DFT results

crystal	symmetry	system	method	remark	result
m-HfO2	-	molybdenum interstitial, charge -3, spin 1/2, about C1 symmetry, nucleus: O with 3 Hf at 2.01 to 2.14 Å, 3.1 Å from the atom with the most spin	DD-PBE0 on HSE06 geometries	this charge is never the stable one	¹⁷O Fermi contact term -18.8 MHz; oxygen-17 anisotropic hyperfine constant b, defined by A∥ = a + 2b -5.45 MHz; nuclear quadrupole coupling constant of ¹⁷O 1.09 MHz; Voronoi spin population of the atom 0.054 electrons
amorphous SiO2 with 1.4 free OH per nm²	-	etch step (*O)2SiF2 + HF(g) → (*O)SiF3 + *OH (HF breaking the Si-O back bond, with a neighbouring group of the surface as the proton's relay; once the site has reacted with 1 HF), at the Si that starts bonded to F at 1.58, F at 1.58, O at 1.59 and O at 1.60 Å, whose 1.60 Å bond breaks, 1.45 nm² cell	HSE06-D3(BJ)//r²SCAN+rVV10 with a CCSD(T) cluster correction	not checked against measurements; one patch of a glass that a learned potential made; one site of one small amorphous model; the surface is metastable, as it has a lower form	adsorption energy ΔE_ads of the unreacted species (more negative = more strongly bound) -0.38 eV
low-density a-InGaZnO4 (ρ = 5.24 g/cm³)	-	In atom (bonded to 5 O; 2.70 Å from the defect) at interstitial H (charge -1; as H on metal; nearest metals Ga at 1.6 Å, Ga at 2.5 Å, In at 2.7 Å, Ga at 3.2 Å and Ga at 3.8 Å)	LAK on r²SCAN geometries	such values missed their lab check, which had only other elements; a learned potential made the glass; usually not the lowest form at this charge	¹¹⁵In nuclear quadrupole coupling constant (C_Q) 136 MHz
zinc-blende BP	-	antimony dopant on a boron site, defect charge +1, spin moment 1 μB, phonon-electron scattering not included	PBEsol (partly with r²SCAN force constants) + T-matrix and Boltzmann transport	the same calculation in r2SCAN missed its lab check on dopants that give free carriers; leaves out scattering by the defect's spin or reorientation; from a small supercell, whose images affect the defect strongly	number density of defects degrading the 300 K lattice thermal conductivity by 10% 1.6e+18 cm^-3; number density of defects degrading the 300 K lattice thermal conductivity by 50% 2.7e+19 cm^-3
single gas-phase pair of neutral Sb and Au atoms	-	spin-polarized (unrestricted), lowest state found	scalar-relativistic r²SCAN	-	Nα − Nβ at R = 0.9 Å 0.00; Nα − Nβ at R = 1 Å 0.00; Nα − Nβ at R = 1.1 Å 0.00; Nα − Nβ at R = 1.2 Å 2; Nα − Nβ at R = 1.3 Å 2; Nα − Nβ at R = 1.4 Å 2
the gas-phase dissociative electron attachment e⁻ + MoF4(OH) → MoF4⁻ + OH	-	-	ωB97M-V//ωB97X-D3(BJ)	not checked against measurements	minimum energy thermochemically required for the reaction at 0 K 0.82 eV
Ru2Si	Pnma	relaxed using the r2SCAN functional, b the shortest axis and c the longest	PBEsol + Boltzmann transport with a constant mean free path	the same calculation in r2SCAN missed its lab check	apparent carrier concentration from the magnitude of the mean Hall coefficient at 295 K 6.55 ×10²² cm⁻³; μH(295 K) per nm of mean free path 0.769 cm2/V·s
one fluorine atom replacing aluminum in the uppermost plane of the aluminum-terminated (001) face of theta-CuAl2	-	F moves off-site on relaxation	rev-vdW-DF2	metastable, as the impurity lies lower away from the site	height h of F above the top atoms of the bare surface 1.21 Å; F offset from the lattice site 2.37 Å; F–Al NN distance 1.84 Å; Bader charge on F -0.95 e; maximum atomic displacement d_max in the host 0.44 Å
regular C-C bond near the SiO2/4H-SiC interface (polar faces, model 4)	-	1.1 Å into the 4H-SiC from interface 1, the Si face, (0001), of 4H-SiC against SiO2, total charge 0, reaction: C-C + NH3 → C-NH2 + H-C	RPBE	one path at one site in one model; not checked against measurements	IS energy referenced to the separated reactants, neutral site and gas-phase NH3 1.42 eV; energy of the transition state with respect to the neutral site plus free NH3 4.57 eV; ΔEFS vs. neutral site + NH3(g) 2.89 eV
ZnO	-	platinum dopant on a zinc site, charge state +2, S = 1, approximately C_3v symmetry	DD-PBE0 on HSE06 geometries	the ground state is unsure	spin population summed over all O atoms 0.89 electrons; spin population summed over all Pt atoms 1.06 electrons; spin population summed over all Zn atoms 0.05 electrons
atomic H adsorbed on Ru(10-15)	-	-	rev-vdW-DF2	-	nearest surface Ru distance from adsorbate H 1.82 Å
H interstitial in amorphous Ga-Zn-O (Ga:Zn = 1:2)	-	Δμ = 0 relative to ½H2, EF = CBM, sample 4 with 156 atoms	HISS	a learned potential made the glass; the activation energy is too high, to judge by measurements	sum of the lowest formation energy and the long-range migration barrier, charge +1 1.11 eV